crystal	space group	system	functional	remark	result
PuIn2	Cmmm, #65	-	r²SCAN	not the ground state; doubtful: it relaxed to a cell whose proportions differ from the given one's by over 8%	average DOS within approximately ±0.4 eV of the Fermi level 1.268 states/eV per atom; highest spin magnetic moment among all atomic sites 5.332 μB
In6O	R-3m, #166	-	GAM	-	average DOS within approximately ±0.4 eV of the Fermi level 0.347 states/eV per atom
Ta4V6GeSi	P-3m1, #164	(0001) biaxial strain, ε∥ = +2%, ε⊥ = 0	WC	-	average DOS within approximately ±0.4 eV of the Fermi level 1.141 states/eV per atom
Sc10MnRu	P-1, #2	-	HSE	doubtful: the average over energy may be far from the value at the Fermi level itself, and can even change the other way	average DOS within approximately ±0.4 eV of the Fermi level 0.794 states/eV per atom
ZnHg3P8	C2/m, #12	+1.5% (100) biaxial strain	rVV10	doubtful: a label or description may not fit the structure that was computed	average DOS within approximately ±0.4 eV of the Fermi level 0.173 states/eV per atom; energy relative to the unstrained structure 2.224 meV atom⁻¹; half-trace of the in-plane stress tensor (compression negative) 1.117 GPa
VPt3S3Se5	P3m1, #156	-	DFT-LDA	-	average DOS within approximately ±0.4 eV of the Fermi level 0.394 states/eV per atom; DOS spin polarization near EF 47.61 %; highest spin magnetic moment among all atomic sites 1.272 μB
La2PdGa3	Fmmm, #69	-	r²SCAN	-	average DOS within approximately ±0.4 eV of the Fermi level 0.699 states/eV per atom
Mo6W5Ru	Immm	on the lattice of Ta6W5Ru	GGA-PBEsol	-	average DOS within approximately ±0.4 eV of the Fermi level 0.815 states/eV per atom